| formula | space group | system | method | computed band gap [eV] | experiment |
|---|---|---|---|---|---|
| PbBiO2Br (lead bismuth oxybromide) | I4mm | - | HSE06 | 2.7 | PbBiO2Br (I4/mmm): band gap = 2.47 eV |
| CuNiSc | Imma | - | r2SCAN | 0.0 | - |
| Li2Tl2STeSe2 | P1 | - | HSEsol | 1.6 | - |
| Co4MoTa | F-43m | - | HSE06 | 0.0 | - |
| BeNaN | P6_3/mmc | - | r2SCAN+D3(BJ) | 1.7 | - |
| Si2CN4 | Aea2 | - | HSE06 | 5.8 | - |
| Ni2PdGe4 | R-3m | - | HSE06 | 0.0 | - |
| GaAlB2N4 | R3m | - | LAK | 3.7 | - |
| Ti2Al | P63/mmc | - | LDA | 0.0 | - |
| ZnAg2O2 | Ibam | - | GW (G0W0@r2SCAN) | 1.7 | - |
| Zn5MgSe4Te2 | P31m | - | sX-LDA | 2.0 | - |
| ordered ZnS0.25Se0.75 | P3m1 | at a pressure of 4.5 GPa | DD-RSH-CAM | 3.3 | - |